Calculated properties

4H-silicon carbide, P–vacancy defect pair (PC–VC), on two quasi-cubic C lattice sites, total spin moment 0 μB in the +3 charge state and 1 μB in the +2 charge state | HSE06 (remark: the pair isn't bound at some charges; such energies were too low in their lab check) | vertical transition energy for radiative electron capture, initial charge state +3 1.67 eV | vertical photoionization energy for electron emission from charge state +2 2.82 eV | vertical emission energy for radiative capture of a hole by the defect in charge state +2 0.32 eV | vertical absorption energy for exciting a valence band electron to the defect at charge +3 1.47 eV
conversion of adsorbed Cp to adsorbed CHCHCHCHCH on Cu(111) | rev-vdW-DF2 (remark: this method missed its lab check) | activation barrier relative to the adsorbed reactant 1.93 eV
cubic gallium arsenide, substitutional Bi on the Ga site (BiGa), spin-polarized, total moment 1 μB at charge state +1 and 0 μB at charge state 0 | DD-r2SCAN (remark: such values missed their lab check) | relaxation energy in charge state +1, from the equilibrium geometry of charge state 0 0.10 eV | Huang-Rhys parameter for charge state +1, from the relaxed geometry of charge state 0 4.9 | effective phonon energy at charge +1, +1/0 configuration coordinate 19 meV | relaxation energy in charge state 0, from the equilibrium geometry of charge state +1 0.10 eV | Huang-Rhys parameter for charge state 0, from the relaxed geometry of charge state +1 4.9 | effective phonon energy at charge 0, +1/0 configuration coordinate 20 meV
single interstitial Pd atom in a-W$_{64}$B$_{20}$N$_{16}$, starting positions at the largest voids, after relaxation, mean over sites | r2SCAN (remark: a learned potential made the glass) | Bader partial charge of palladium at rest, not at the saddle point -0.57 e | volume enclosed by the zero-flux surfaces around Pd at its equilibrium site 15.9 Å^3 | magnetic moment of Pd at its equilibrium site 0 μ_B | equilibrium distance between Pd and the closest atom 2.21 Å
Ru(0001) + 1/4 ML O (hcp hollows, 2×2), band of the symmetric Ti-O stretch of O bonded to three Ru and Ti (mixed with the Ru-O stretch of O bonded to three Ru and Ti; one mode per cell) at the reacting site after the step Ti(NMe2)4 → Ti(NMe2)3* + NMe2*, computational cell 1.0 nm² in area | PBEsol (remark: the product may have lower forms) | mean internuclear distance r of the bonds taking part in the stretch 1.974 Å
clean Si$_{0.25}$Ge$_{0.75}$(001)(2×1), band of the Si-Si stretch of SiH3 bonded to Si (mixed with the motion of the slab's own bonds; one mode per cell) at the reacting site after the step Si2H6(g) → Si2H5* + H* (at the two atoms of one dimer (bare Si and bare Si)), computational cell 2.5 nm² in area | r2SCAN+rVV10 (remark: the product may have lower forms) | harmonic frequency 406 cm-1 | vibrational wavenumber in the harmonic approximation with hydrogen exchanged for deuterium 383 cm-1
layered hexagonal (held flat) GaN with Sr on 12.5% of the cation sites and Ge on 12.5% of the cation sites, stress-free, one quasi-random Ga36Sr6Ge6N48 cell | r2SCAN+rVV10 | average effective coordination number of N 3.3 | average bond length of N 1.954 Å
adsorbed Mg cluster of size n = 4 on Rh(111), without surface reaction | RPBE (remark: the same calculation in r2SCAN+rVV10 missed its lab check) | energy of the heaped or upright form relative to the flat-lying form 1.51 eV